WCo2Si3 [P-4m2], (001) biaxial strain, ε = +0.8%
functional: HSE06 hybrid DFT
calculated Eg^dir: 0.982 eV
total energy per atom referenced to zero strain: 1.976 meV per atom
mean in-plane normal stress in the tension-positive convention: 3.137 GPa

C2HgN2S2 [Cmce]
functional: HSE06+D3(BJ)
calculated Eg^dir: 2.788 eV

In3Al9N2 [P-3m1]
functional: TM
calculated band gap: 0.0 eV

NbMoSeTe3 [P3m1]
functional: SOGGA
remark: doubtful: it includes the strain energy of another functional's geometry
enthalpy of formation: -0.4 eV/atom

Sc2Sb4O8BrCl [I4/mmm]
functional: SevenNet-l3i5 (machine-learned potential)
enthalpy of formation: -1.9 eV/atom

Al2GaInBAs5 [Cm]
functional: HSE06 hybrid DFT
effective mass of electrons: 0.33 mₑ

Cu3CeB2 [P6/mmm]
functional: PET-OMat-S (machine-learned potential)
enthalpy of formation: 0.1 eV/atom

Mg2C3 (dimagnesium tricarbide) [Pnnm], P = 3 GPa
functional: GGA-PBEsol
calculated Eg^dir: 2.596 eV